Computed values

* Sn4HfSe10 (space group P-3m1): SCAN+rVV10 computed largest Eg near the Fermi energy 0.756 eV, computed E_gap (HOMO-LUMO) 0.756 eV
* CuYSrSe3 (space group Cmcm), Pb on the Cu site (Pb_Cu), 1/6 substitution: r2SCAN computed largest Eg near the Fermi energy 1.168 eV, computed E_gap (HOMO-LUMO) 0.000 eV
* ordered AlP0.25As0.5Sb0.25 (space group I-42m), Zn on the Al site (Zn_Al), 1/16 substitution: LDA computed largest Eg near the Fermi energy 1.114 eV, computed E_gap (HOMO-LUMO) 0.000 eV
* Al2Sc3YN6 (space group P2/m), neutral vacant Sc site (Va_Sc) (site 2 of 2), calculated in a cell of 24 atoms: rSCAN (remark: doubtful: the moment doesn't fit the electron count, so bands are partly filled on this k-mesh) computed largest Eg near the Fermi energy 0.969 eV, computed E_gap (HOMO-LUMO) 0.000 eV
* In3Ga2AlAs6 (space group Pmm2), Ge substituting for Ga, 1 in 4: HSE06 computed largest Eg near the Fermi energy 0.383 eV, computed E_gap (HOMO-LUMO) 0.000 eV
* Ga2Al3BAs6 (space group Cm), neutral Al interstitial, 72-atom cell: r2SCAN computed largest Eg near the Fermi energy 0.538 eV, computed E_gap (HOMO-LUMO) 0.538 eV
* ordered In0.25Ga0.25Al0.5P (space group R3m), neutral vacant Al site (Va_Al) (site 2 of 2), calculated in a cell of 32 atoms: PBE0 (remark: doubtful: the moment doesn't fit the electron count, so bands are partly filled on this k-mesh) computed largest Eg near the Fermi energy 0.957 eV, computed E_gap (HOMO-LUMO) 0.000 eV, total spin magnetic moment of the cell 1.998 Bohr magnetons, maximum local spin moment 0.245 Bohr magnetons
* trigonal GST-147, Ag on the Sb site (Ag_Sb) (site 2 of 2), 1/12 substitution: MS1 computed largest Eg near the Fermi energy 0.363 eV, computed E_gap (HOMO-LUMO) 0.000 eV [experiment: GeSb4Te7 (amorphous): optical gap 0.5 eV (film, optical transmission)]